DFT results

| crystal | space group | case | theory | remark | γ$_{surf}$ [J/m^2] |
|---|---|---|---|---|---|
| AuCu$_2$Pd$_2$ | C2/m | (001)-oriented surface, 8.6 Å thick film | HSE06 | doubtful: it includes the strain energy of another functional's geometry | 1.52 |
| Au$_2$CaGaGe | P4/nmm | (100)-oriented surface, 8.6 Å thick film | WC | doubtful: it includes the strain energy of another functional's geometry | 0.97 |